DFT results

## free-standing (001) slab of monoclinic (P21/c) Hf0.5Zr0.5O2 with 6 cation layers, alternating Hf/Zr layers, coverage of 2 HF per 27 Å² surface cell on each side
r²SCAN+rVV10 results
remark: not checked against measurements; sensitive to the arrangement of H
Δd_1,2/d_bulk (cation layers counted from the higher-vacuum-level face): 0.6 %
Δd_2,3/d_bulk (cation layers counted from the higher-vacuum-level face): 0.0 %
Δd_3,4/d_bulk (cation layers counted from the higher-vacuum-level face): 0.0 %
Δd_4,5/d_bulk (cation layers counted from the higher-vacuum-level face): -0.2 %
Δd_5,6/d_bulk (cation layers counted from the higher-vacuum-level face): 1.1 %